Computed values

We ran transition-state theory on PBEsol on the Co monomer on Ru(0001) with a quarter of the first-layer atoms replaced by Si (remark: not checked against measurements; the added element's arrangement is assumed) and found that its per-path rate constant for hopping in the lowest-barrier direction at 25 °C is 2400 s⁻¹, its per-path rate constant for hopping in the lowest-barrier direction at 100 °C is 180000 s⁻¹, its per-path rate constant for hopping in the lowest-barrier direction at 250 °C is 2.4e+07 s⁻¹ and its per-path rate constant for hopping in the lowest-barrier direction at 400 °C is 3.7e+08 s⁻¹.
We ran RPBE ΔSCF on r²SCAN+rVV10 geometries on an O atom (bonded to H and C) of intact adsorbed acetic acid on clean CoSi2(111) surface with Si–Co–Si trilayer termination (adsorption density 0.91 nm⁻²) (remark: not checked against measurements; at best metastable, as a reacted form is lower) and found that its ΔBE(O 1s) vs. O bonded to H and C in AcOH(g), bare-surface work function added is -1.63 eV.
We ran HISS on an O vacancy holding two H in amorphous In-Ga-Zn oxide (In:Ga:Zn = 3:1:1) (Fermi level at the conduction band minimum, against ½O2 and ½H2) (remark: a learned potential made the glass; not checked against measurements) and found that its site-to-site variation (standard deviation) of ΔHf for the defect with charge +2 is 0.73 eV and its site-to-site variation (standard deviation) of ΔHf for the defect with charge 0 is 0.66 eV.
We ran PBEsol on r²SCAN+rVV10 geometries on anatase TiO2 with 1 Mg for Ti and 1 O vacancy in 8 formula units (lowest arrangement found, stress-free, space group Cm, the ideal anatase cell's axes a ≤ b) (remark: not checked against measurements; the anatase cell is probably only metastable) and found that its avg. O Born effective charge (BEC, aa component) is -3.06 e, its average Born dynamical charge of O along b is -2.62 e and its mean Z*cc(O) is -2.74 e.
When the gas-phase dissociation CNMe → CN + CH3 (parent molecule: methyl isocyanide) is calculated with B2GP-PLYP-D3(BJ)//ωB97X-D3(BJ) (remark: not checked against measurements), the D_0 is 4.31 eV.
We ran ωB97M-V//ωB97X-D3(BJ) on gaseous Hf(OH)⁻ (triplet, anion of: hydroxohafnium) (remark: the singlet is spin-contaminated, so the true gap is probably about twice this; an electronic state is unsure; more diffuse functions might bind the anion more; the ion is at best metastable) and found that its S–T gap E_singlet − E_triplet (without ZPVE) is 0.14 eV.
When the WOF2⁺ + O + 2e⁻ channel in electron ionization of gaseous WO2F2 is calculated with PBE0-D3(BJ)//ωB97X-D3(BJ) (remark: not checked against measurements), the reaction threshold energy from thermochemistry at 0 K is 16.17 eV.
We ran PBEsol + defect scattering theory on Te on a lattice site (TeW) in W (Im-3m) (remark: spin-orbit coupling would change it) and found that its residual resistivity increase per at.% of defects, dilute limit is 8.59 μΩ cm per at.%.